Calculated properties

crystal; symmetry; theory; result
Ba3Cr2MnRu3H18; Cc; HSE06 hybrid DFT; calculated band gap 2.38 eV
Ba2Ge2Bi; Fmmm; r2SCAN meta-GGA; formation energy from the elements -0.72 eV atom⁻¹